According to r2SCAN meta-GGA, tetragonal Ca<sub>2</sub>Cu<sub>3</sub>PtSn<sub>4</sub> (P-4m2) has a main component V<sub>zz</sub> of the EFG tensor at Pt of 1.19 ×10²¹ V/m² and an asymmetry parameter η of the Pt EFG tensor of 0.00.

According to r2SCAN meta-GGA, monoclinic Al<sub>2</sub>AuLa<sub>8</sub> (C2/m) has a main component V<sub>zz</sub> of the EFG tensor at Au of -6.00 ×10²¹ V/m², an asymmetry parameter η of the Au EFG tensor of 0.60, an abs(C<sub>Q</sub>) for Au of 79.4 MHz and a highest zero-field quadrupole resonance frequency of the Au nuclei of 42.1 MHz.

At the r2SCAN meta-GGA level, monoclinic OsSSb (P2<sub>1</sub>/c) shows a main component V<sub>zz</sub> of the EFG tensor at Os of -13.6 ×10²¹ V/m², an asymmetry parameter η of the Os EFG tensor of 0.05, an abs(C<sub>Q</sub>) for Os of 283 MHz and a highest zero-field quadrupole resonance frequency of the Os nuclei of 141 MHz.

At the r2SCAN meta-GGA level, rhombohedral Al<sub>4</sub>IrLaRh<sub>2</sub> (R-3m) shows a main component V<sub>zz</sub> of the EFG tensor at Ir of -2.91 ×10²¹ V/m², an asymmetry parameter η of the Ir EFG tensor of 0.00, an abs(C<sub>Q</sub>) for Ir of 57.4 MHz and a highest zero-field quadrupole resonance frequency of the Ir nuclei of 28.7 MHz.

According to r2SCAN meta-GGA, hexagonal In<sub>3</sub>Ir<sub>2</sub>PtY<sub>3</sub> (P-62m) has a main component V<sub>zz</sub> of the EFG tensor at Ir of 29.4 ×10²¹ V/m², an asymmetry parameter η of the Ir EFG tensor of 0.00, an abs(C<sub>Q</sub>) for Ir of 579 MHz and a highest zero-field quadrupole resonance frequency of the Ir nuclei of 290 MHz.

At the r2SCAN+rVV10 level, monoclinic BaBr<sub>6</sub>Hg<sub>2</sub> (C2/c) shows a main component V<sub>zz</sub> of the EFG tensor at Hg of -35.8 ×10²¹ V/m² and an asymmetry parameter η of the Hg EFG tensor of 0.55.

According to r2SCAN meta-GGA, orthorhombic IrNi<sub>2</sub>Pt<sub>3</sub> (Cmmm) has a main component V<sub>zz</sub> of the EFG tensor at Ir of 2.11 ×10²¹ V/m², an asymmetry parameter η of the Ir EFG tensor of 0.55, an abs(C<sub>Q</sub>) for Ir of 41.5 MHz and a highest zero-field quadrupole resonance frequency of the Ir nuclei of 21.8 MHz.

According to r2SCAN meta-GGA, rhombohedral Mg<sub>2</sub>Pt<sub>3</sub>Sb (R-3m) has a main component V<sub>zz</sub> of the EFG tensor at Pt of -18.6 ×10²¹ V/m² and an asymmetry parameter η of the Pt EFG tensor of 0.91.

At the r2SCAN meta-GGA level, monoclinic AgAu<sub>2</sub>PtSn<sub>6</sub> (P2<sub>1</sub>/c) shows a main component V<sub>zz</sub> of the EFG tensor at Pt of 9.54 ×10²¹ V/m², an asymmetry parameter η of the Pt EFG tensor of 0.10, a main component V<sub>zz</sub> of the EFG tensor at Au of 14.6 ×10²¹ V/m² and an asymmetry parameter η of the Au EFG tensor of 0.62.

According to r2SCAN meta-GGA, BaAu2O4 (I41/a) has a main component V<sub>zz</sub> of the EFG tensor at Au of 12.6 ×10²¹ V/m² and an asymmetry parameter η of the Au EFG tensor of 0.39.

According to r2SCAN meta-GGA, orthorhombic PtSc<sub>4</sub>Zn<sub>3</sub> (Pmmm) has a main component V<sub>zz</sub> of the EFG tensor at Pt of 11.5 ×10²¹ V/m² and an asymmetry parameter η of the Pt EFG tensor of 0.28.

According to r2SCAN+U, CsFeIrO6 (P312) has a main component V<sub>zz</sub> of the EFG tensor at Ir of -52.6 ×10²¹ V/m², an asymmetry parameter η of the Ir EFG tensor of 0.00, an abs(C<sub>Q</sub>) for Ir of 1038 MHz and a highest zero-field quadrupole resonance frequency of the Ir nuclei of 519 MHz.

At the r2SCAN meta-GGA level, tetragonal Au<sub>4</sub>Zn (I4/m) shows a main component V<sub>zz</sub> of the EFG tensor at Au of -4.80 ×10²¹ V/m², an asymmetry parameter η of the Au EFG tensor of 0.61, an abs(C<sub>Q</sub>) for Au of 63.5 MHz and a highest zero-field quadrupole resonance frequency of the Au nuclei of 33.7 MHz.

According to r2SCAN+rVV10, monoclinic Ba<sub>4</sub>Pt (P2/m) has a main component V<sub>zz</sub> of the EFG tensor at Pt of -9.40 ×10²¹ V/m² and an asymmetry parameter η of the Pt EFG tensor of 0.07.

According to r2SCAN meta-GGA, rhombohedral AgAu<sub>2</sub>Ba<sub>6</sub>Pt (R3) has a main component V<sub>zz</sub> of the EFG tensor at Pt of -0.58 ×10²¹ V/m² and an asymmetry parameter η of the Pt EFG tensor of 0.00.

At the r2SCAN meta-GGA level, tetragonal Ir<sub>2</sub>PtTi (P4/mmm) shows a main component V<sub>zz</sub> of the EFG tensor at Ir of 5.50 ×10²¹ V/m² and an asymmetry parameter η of the Ir EFG tensor of 0.68.

According to r2SCAN meta-GGA, trigonal IrZn<sub>6</sub>Zr<sub>2</sub> (P-3m1) has a main component V<sub>zz</sub> of the EFG tensor at Ir of 3.31 ×10²¹ V/m² and an asymmetry parameter η of the Ir EFG tensor of 0.00.

According to r2SCAN meta-GGA, AuRh(SO4)2 (C2/m) has a main component V<sub>zz</sub> of the EFG tensor at Au of -21.1 ×10²¹ V/m², an asymmetry parameter η of the Au EFG tensor of 0.36, an abs(C<sub>Q</sub>) for Au of 280 MHz and a highest zero-field quadrupole resonance frequency of the Au nuclei of 143 MHz.

At the r2SCAN+rVV10 level, monoclinic Br<sub>8</sub>Hg<sub>2</sub>PtRb<sub>2</sub> (C2/m) shows a main component V<sub>zz</sub> of the EFG tensor at Hg of -46.9 ×10²¹ V/m² and an asymmetry parameter η of the Hg EFG tensor of 0.32.

At the r2SCAN meta-GGA level, Mg4Pt3Au (P4/mmm) shows a main component V<sub>zz</sub> of the EFG tensor at Au of 9.97 ×10²¹ V/m², an asymmetry parameter η of the Au EFG tensor of 0.00, an abs(C<sub>Q</sub>) for Au of 132 MHz and a highest zero-field quadrupole resonance frequency of the Au nuclei of 66.0 MHz.

According to r2SCAN meta-GGA, tetragonal AgMg<sub>2</sub>Pt (P4/mmm) has a main component V<sub>zz</sub> of the EFG tensor at Pt of 7.62 ×10²¹ V/m² and an asymmetry parameter η of the Pt EFG tensor of 0.00.

At the r2SCAN meta-GGA level, ZrNbHgC (P-3m1) shows a main component V<sub>zz</sub> of the EFG tensor at Hg of -54.7 ×10²¹ V/m², an asymmetry parameter η of the Hg EFG tensor of 0.00, an abs(C<sub>Q</sub>) for Hg of 512 MHz and a highest zero-field quadrupole resonance frequency of the Hg nuclei of 256 MHz.

According to r2SCAN meta-GGA, tetragonal Ni<sub>2</sub>PtSi (I4/mcm) has a main component V<sub>zz</sub> of the EFG tensor at Pt of -17.4 ×10²¹ V/m² and an asymmetry parameter η of the Pt EFG tensor of 0.00.

At the r2SCAN meta-GGA level, monoclinic Ag<sub>2</sub>AuLa<sub>8</sub> (C2/m) shows a main component V<sub>zz</sub> of the EFG tensor at Au of -4.10 ×10²¹ V/m², an asymmetry parameter η of the Au EFG tensor of 0.84, an abs(C<sub>Q</sub>) for Au of 54.2 MHz and a highest zero-field quadrupole resonance frequency of the Au nuclei of 30.1 MHz.